First-principles data

Task: estimate the DFT-r2SCAN result for Ga on P's site at the P core of the 30° Shockley partial in InP (F-43m) (Burgers vector 1/6⟨112⟩, line along ⟨110⟩, glide plane (111), core structure: glide set, with its core atoms paired along the line, one defect per 16.7 Å of line) (remark: not checked against measurements).
Answer: transition level above the bulk valence band (0/-1, at the core) 0.60 eV, transition level above the bulk valence band (-1/-2, at the core) 0.91 eV, transition level above the bulk valence band (+1/0, in the bulk) 0.26 eV, transition level above the bulk valence band (0/-1, in the bulk) 0.54 eV and transition level above the bulk valence band (-1/-2, in the bulk) 0.87 eV

Task: estimate the r2SCAN+rVV10 on rev-vdW-DF2 geometries result for an ordered monolayer of the thiol C10H5F17S (R-SH → RS* + ½ H2, R = 1H,1H,2H,2H-perfluorodecyl) on bare (001) face of tetragonal W2N adopting the β-Mo2N structure (2.18 × 10¹⁴ molecules/cm², 2 per cell) (remark: not checked against measurements).
Answer: work function of the uncoated surface 3.92 eV